Task: estimate the TASK result for a V_O–2F complex near the interface of SiO₂ on the polar Al₀.₂₅Ga₀.₇₅N faces (Al₀.₂₅Ga₀.₇₅N(0001) metal face/a-SiO₂ interface 1, 1.0 Å into the SiO₂) (remark: one site in one model; shallow levels aren't counted).
Answer: charge state stable throughout the band gap of Al₀.₂₅Ga₀.₇₅N 0.00 e